Calculated properties

At the r²SCAN level, trigonal La2Ag2SnSi (lanthanum silver tin silicide) in P3m1, No. 156 shows an unscreened plasma frequency of 1.23 eV, a r.m.s. Fermi speed of 3.55 ×10⁵ m/s, a product of resistivity and mean free path of 135 ×10⁻¹⁶ Ω m², a minimum plasma frequency of 0.73 eV, a largest principal value of ωp of 1.42 eV and a resistivity–mean free path product along the best axis of 107 ×10⁻¹⁶ Ω m².